DFT results

r²SCAN + transition-state theory with r²SCAN vibrations gives hexagonal Ru (P63/mmc) (remark: this method missed its lab check on diffusion in compounds, but not in pure metals) an Ea of Ru net-transport diffusivity (not tracer) at 300 °C, ∥ c of 5.27 eV, a base-10 logarithm of the net-transport diffusion coefficient of ruthenium along [001], as distinct from its tracer value, in cm²/s at 100 °C of -70.8, a base-10 logarithm of the net-transport diffusion coefficient of ruthenium along [001], as distinct from its tracer value, in cm²/s at 300 °C of -45.9, a base-10 logarithm of the net-transport diffusion coefficient of ruthenium along [001], as distinct from its tracer value, in cm²/s at 400 °C of -39.0, a D0 of Ru for net transport (not tracer), ∥ c of 3 cm²/s and a Va of D_Ru parallel to the c-axis (net-transport diffusivity, not tracer) of 0.89 atomic volumes. PBEsol + transition-state theory with r²SCAN vibrations predicts that cubic ruthenium silicide RuSi (Pm-3m) (Si-rich by 0.2 at.%) (remark: the same calculation in r2SCAN missed its lab check on diffusion in compounds; a lower path may exist) has an activation energy for net-transport (not tracer) diffusion of Ru at 300 °C of 4.10 eV, a log10 of the mass-transport (non-tracer) diffusion coefficient of Ru in cm²/s at 100 °C of -55.2, a log10 of the mass-transport (non-tracer) diffusion coefficient of Ru in cm²/s at 300 °C of -35.9 and a log10 of the mass-transport (non-tracer) diffusion coefficient of Ru in cm²/s at 400 °C of -30.5.